Compound, Symmetry, Theory, Theoretical band gap with SOC [eV]
LaPt2Cu, R-3m, r2SCAN, 0.00
LaY2Bi3, P-3m1, HSE06, 0.00
MgZr2Sn, I4/mmm, r2SCAN, 0.00
Cu4Au3Ge, P4/mmm, r2SCAN, 0.00
Cs4Bi2CuCl12, C2/m, HSE06, 1.92
Ta2Mn3Ir, R-3m, r2SCAN, 0.00
BaZnSbH, P4/nmm, HSE06, 0.00
HfVTe4, C2/m, r2SCAN+rVV10, 0.00
Ta3Nb4Mo2, C2/m, r2SCAN, 0.00
Rb3Pa3US8, R-3m, r2SCAN+rVV10, 0.00
TiPd4Au4, I4/mmm, r2SCAN, 0.00
Ca8Cu3In4N5, Immm, HSE06, 0.00
Pd4Pt2Ga, P1, r2SCAN, 0.00
HfRh5P, P4/mmm, r2SCAN, 0.00
IrIn2, Fddd, r2SCAN, 0.00
Hf2GaAl6, C2/m, r2SCAN, 0.00